DFT results

Calculations on monoclinic TiMo3C4 (C2/m) (under biaxial strain of +0.5% in the (001) plane) with PET-OMAD-S (machine-learned potential) yield an atomic volume of 10.1 A^3/atom.
Calculations on CO2 (P6222) with GLLB-SC yield a computed minimum direct band gap of 9.905 eV.
Calculations on tetragonal aluminum niobate (P-4m2) (pressure: 4 GPa) with DFT (PBE) (remark: doubtful) yield an electron effective mass m* of 0.73 mₑ.
Calculations on tetragonal KFe2As2 (I4/mmm) (-1.5% uniaxial deformation along [110]) with DFT (PBE) yield a total magnetic moment per atom of 0.35 μB per atom.
Calculations on Ba3ZrTi2O9 (Pmm2) (+3.38% shear strain between [010] and [100]) with rigid-ion Morse (force field) (remark: doubtful) yield a strain-induced change in total energy of 5.306 meV/atom and a shear stress τ of 3.721 GPa.
Calculations on rhombohedral TiMo3 (R-3m) with DFT (PBEsol) yield an atomic volume of 15.3 A^3/atom.
Calculations on a sheet of ZnAl2S4 with DFT (PBE) yield an a of 3.684 angstrom, an average nearest-neighbour interatomic distance of 2.281 angstrom and a thickness t measured between outermost atomic centres of 9.197 angstrom.
Calculations on rhombohedral Al5PSb4 (R3m) with DFT (PBE) (remark: doubtful: the gap is so narrow that the bands may be inverted) yield a hole conductivity effective mass (directional harmonic mean) of 0.177 mₑ.